Crystal & Case & Method & Remark & Result \\
\hline
bare NiAl(110) & O atom (bonded to C, and to Al of the surface) of intact adsorbed HCOOH, coverage 1.08 per nm² & r2SCAN ΔSCF on r2SCAN+rVV10 geometries & its lab check passed, but had no case like this & O 1s core-level binding energy (CLBE, Fermi-level reference, aligned to one measured peak) 530.61 eV \\
HfO₂ (amorphous, bare surface) & - & HSE06 ΔSCF on r2SCAN+rVV10 geometries & its lab check passed, but had no case like this; one small patch, and a learned potential made the glass & interior O 1s BE (depth ≈ 5 Å, vs. E_vac, one-point calibration to experiment) 535.62 eV \\